{"formula": "intermetallic LaTh", "sg": "P4/mmm, no. 123", "xc": "phonons alone in PBEsol, at 300 K", "mean free path of electrons at 300 K [nm]": 2.0}